Simulation summary

oxygen vacancy near the a-SiO2/a-InGaZnO4 interface, site with 1 Ga, 1 In and 1 Zn neighbors in amorphous InGaZnO4, 3.1 Å away from interface 2 by TASK (remark: one site in one model; the glass itself may hold the carrier; not converged with the cell's size; a lower structure may be missing; the same calculation in HSE06 missed its lab check) -> (+2/0) charge transition level above the a-InGaZnO4 VBM 1.54 eV
SiO2 (nitrided) on SiC (4H polytype, polar planes), C atom (bonded to 1 H at 1.09 Å and 3 Si at 2.00 to 2.02 Å; 3.0 Å from the defect's centre; 0.5 Å into the amorphous SiO2 from the interface at the Si face (0001) of 4H-SiC) at an O vacancy (charge 0; 2.0 Å into the amorphous SiO2 from the interface at the Si face (0001) of 4H-SiC) in a stack by HSE06 (remark: one small model of the interface) -> C IAO charge (ground state) -0.80 e
AlCpI2 adsorbed on Al/Sc-terminated Al3Sc(111) by r²SCAN+rVV10//rev-vdW-DF2 (remark: the same calculation in rev-vdW-DF2 missed its lab check on binding energies) -> harmonic free energy of adsorption at 10 Pa and 200 °C -1.03 eV, harmonic free energy of adsorption at 10 Pa and 300 °C -0.76 eV, harmonic free energy of adsorption at 10 Pa and 400 °C -0.49 eV
monoclinic HfO2 of space group P21/c doped with Al (3.12% of cation sites) and Gd (3.12% of cation sites), compensated by vacancies on 1.56% of O sites, zero pressure, one Hf30AlGdO63 SQS by r²SCAN+rVV10 -> effective coordination of O atoms 3.4, mean bond length around O 2.119 Å
m-HfO2, Hf_i, defect charge of +4 by r2SCAN -> net Bader charge of one hafnium atom located 0.0 Å from the centre of the defect 2.42 e, q_Bader(O) averaged over 3 atoms 2.0 Å from the defect center -1.30 e, q_Bader(O) averaged over 2 atoms 2.1 Å from the defect center -1.32 e, net Bader charge of one oxygen atom located 2.3 Å from the centre of the defect -1.36 e, net Bader charge of one oxygen atom located 2.4 Å from the centre of the defect -1.36 e, net Bader charge of one hafnium atom located 2.7 Å from the centre of the defect 2.54 e
Ta(CH2) adsorbed on Al-terminated Al3Ta(110) by RPBE//rev-vdW-DF2 (remark: the same calculation in rev-vdW-DF2 missed its lab check) -> formation energy with Ta(s), CH4(g) and H2(g) as reference states 2.53 eV
amorphous GaZnO_x (Ga/Zn = 5/1), O atom (bonded to 1 Ga and 2 Zn; 3.20 Å from the defect) at interstitial H (charge +1; as a hydroxyl; nearest metals Zn at 2.4 Å, Ga at 2.6 Å, Ga at 2.6 Å, Zn at 2.8 Å and Zn at 2.8 Å) by HSE06 on r²SCAN geometries (remark: such values missed their lab check; a learned potential made the glass) -> nuclear quadrupole coupling constant C_Q of ¹⁷O 5.36 MHz
the gas-phase ion-pair formation e⁻ + BMe(OH)2 → B(OH)2⁺ + CH3⁻ + e⁻ by ωB97M-V//ωB97X-D3(BJ) (remark: not checked against measurements) -> 0 K thermochemical threshold energy 11.14 eV
bixbyite In2O3 (space group Ia-3), N on O's site next to Si on In's site, charge +1, spin 1/2, on the In site with 6 O at a mean 2.19 Å, about C1 symmetry, nucleus: N with 3 In at 2.08 to 2.14 Å, part of the defect and with the most spin by HSE06 (remark: this charge is never the stable one) -> PAW-sphere p spin population of the atom 0.579 electrons
diamond-cubic Ge (space group Fd-3m), interstitial Au, in the growth that favours it most, with chemical potentials relative to the elements of 0 eV for Au by r²SCAN with HSE06 band edges (remark: an unsure finite-size correction; a lower state may be missing; the defect may not keep this charge in a larger cell; not checked against measurements) -> E_f(q = +3, E_F = E_VBM) 3.25 eV, E_f(q = +2, E_F = E_VBM) 2.96 eV
bare TiN(100) surface versus an amorphous SiO2 surface with 4.1 OH per nm², initial uptake of MoOCl4 after the inhibitor aniline (100 Pa; a full layer wherever it stays), precursor pressure at the surface 10 Pa by transition-state theory on r²SCAN+rVV10 (no better than guessing on published processes) (remark: this method missed its lab check on sticking probabilities; first steps on ideal surfaces, not a film's selectivity; one patch of a glass that a learned potential made; the limits are for a further step that takes 1 s or no time; the slab has a lower form; this approach missed its lab check on selectivity; uptake on TiN(100) is rough) -> lower limit of the base-10 logarithm of the rate of uptake on TiN(100) relative to that on SiO2 at 250 °C -7.8, lower limit of the base-10 logarithm of the rate of uptake on TiN(100) relative to that on SiO2 at 400 °C -9.3, lower limit of the base-10 logarithm of the rate of uptake on TiN(100) relative to that on SiO2 at 550 °C -10.1, log10 of the TiN(100)/SiO2 uptake rate ratio, upper limit, at 250 °C 1.2, log10 of the TiN(100)/SiO2 uptake rate ratio, upper limit, at 400 °C 1.7, log10 of the TiN(100)/SiO2 uptake rate ratio, upper limit, at 550 °C 1.9
gaseous ICl3, name: iodine trichloride by binary-encounter-Bethe (BEB) theory on Hartree-Fock orbitals with an ωB97M-V threshold (remark: not checked against measurements) -> total electron-impact ionization cross section at 100 eV 13.1 Å², total electron-impact ionization cross section at 200 eV 9.98 Å², total electron-impact ionization cross section at 500 eV 5.67 Å², total electron-impact ionization cross section at 1000 eV 3.38 Å²
clean Cu(111), Mo atom (in C5MoO5; bonded to 5 C, and to 2 Cu of the surface) of the adsorbed product of the step Mo(CO)6 → Mo(CO)5* + CO*, adsorbed at an areal density of 1.14/nm² by r²SCAN+rVV10 (remark: the product may have lower forms) -> minimum Mo–C bond length 1.99 Å, longest Mo-C bond distance 2.06 Å, minimum Mo–Cu bond distance to the substrate 2.67 Å, max. Mo-Cu bond length (adsorbate-substrate) 2.68 Å, height relative to the topmost heavy atom of the surface before adsorption 2.3 Å
CH3N* → CH3* + N* on Ni(111) by harmonic transition-state theory on RPBE//rev-vdW-DF2 -> 200 °C forward rate constant, log10(k/s⁻¹) -4.5, 300 °C forward rate constant, log10(k/s⁻¹) -1.4, 400 °C forward rate constant, log10(k/s⁻¹) 0.8, 300 °C reverse rate constant per site at unit coverages, log10(k/s⁻¹) 3.3
clean Pt(111), one impact of a neutral 14.3 eV Xe atom, incidence angle 45° from the surface normal, impact parameters 1.09 and 1.00 Å to two top-layer Pt atoms, slab at 0 K, depth measured from the topmost host atom, positive inward by r²SCAN molecular dynamics (remark: one trajectory, not a mean) -> increase in potential energy at t = 317.7 fs 2.24 eV
am-InGaZnO4, Zn atom (bonded to 4 O; 2.69 Å from the defect) at interstitial H (charge +1; as a hydroxyl; nearest metals Ga at 2.3 Å, In at 2.6 Å, Ga at 2.6 Å, Zn at 2.7 Å and Ga at 2.9 Å) by HSE06 on r²SCAN geometries (remark: such values missed their lab check; a learned potential made the glass; the sign means little, as η is near 1) -> C_Q(⁶⁷Zn) 21.4 MHz
gaseous WCl5(NHMe2), name: pentachloro(dimethylamine)tungsten by ωB97M-V without VV10//ωB97X-D3(BJ) (remark: not checked against measurements) -> isotropic static electronic polarizability 23.2 Å3
acid ionization [ReO3Cl(H2O)2](aq) ⇌ H⁺(aq) + [ReO3Cl(OH)(H2O)]⁻(aq) by r²SCAN-D4/SMD//B3LYP-D4 with 12 explicit outer waters (remark: the same calculation in ωB97M-V/SMD missed its lab check; the method's mean absolute error on like measurements is 2.6 log units; a species may have a lower form) -> pKa (25 °C) 2.4
monoclinic Ga2O3, O_i-O_i, charge -1, spin 1/2, about Ci symmetry, nucleus: Ga with 6 O at 1.94 to 2.11 Å, 4.26 Å from the atom with the most spin, mean of 2 alike by HSE06 (remark: this charge is never the stable one) -> ⁶⁹Ga nuclear quadrupole coupling eQV_zz/h -14.1 MHz, η 0.75, spin density integrated over the atom's Voronoi cell 0.002 electrons, PAW-sphere p spin population of the atom 0.001 electrons, d-orbital spin population in the atom's PAW sphere 0.001 electrons
SiC (space group P63mc), 4H phase, compressed in the [0001] direction, lateral and shear stresses relaxed by r2SCAN -> (V − V_0)/V_0 at 12% strain in compression -9.0 %, (V − V_0)/V_0 at 14% strain in compression -10.2 %, (V − V_0)/V_0 at 16% strain in compression -11.4 %, (V − V_0)/V_0 at 18% strain in compression -12.3 %, (V − V_0)/V_0 at 20% strain in compression -13.1 %, (V − V_0)/V_0 at 21% strain in compression -13.5 %
the gas-phase reaction Zn(C2H5)Br → ZnHBr + C2H4 by rev-vdW-DF2//PBE0-D3(BJ) (remark: not checked against measurements) -> molar reaction enthalpy at 298 K 103.1 kJ/mol
bare NiAl(110), S atom (bonded to 2 Ni and 2 Al of the surface) of reacted COS (split into CO (on Ni) and S (on Al and Ni)), coverage 1.08 per nm² by PBEsol ΔSCF on r²SCAN+rVV10 geometries (remark: not checked against measurements; other products may be lower) -> BE(S 2p3/2) + Φ(adsorbate-free surface) − BE(S 2p3/2, S bonded to C in COS gas) -4.26 eV
cubic BAs (space group F-43m), F_As, 1×10²⁰ defects per cm³ in the -1 charge state, 1 unpaired spin each, F displaced from the lattice site, without phonon-carrier scattering by PBEsol (partly with r²SCAN force constants) + T-matrix and Boltzmann transport (remark: the same calculation in r2SCAN missed its lab check on dopants that give free carriers; leaves out scattering by the defect's spin or reorientation) -> mean inverse phonon lifetime at 1.5 THz from the defect mass difference alone 0.13 ns⁻¹, mean inverse phonon lifetime at 2 THz from the defect mass difference alone 0.40 ns⁻¹, mean inverse phonon lifetime at 3 THz from the defect mass difference alone 2.0 ns⁻¹, mean inverse phonon lifetime at 4 THz from the defect mass difference alone 7.8 ns⁻¹, mean inverse phonon lifetime at 6 THz from the defect mass difference alone 46 ns⁻¹, mean inverse phonon lifetime at 8 THz from the defect mass difference alone 51 ns⁻¹
Al3Ti (space group I4/mmm), (102) surface, axes: 3.8 × 3.8 × 8.6 Å by optB88-vdW//rev-vdW-DF2 (remark: not checked against measurements) -> surface energy σ 1.94 J m⁻²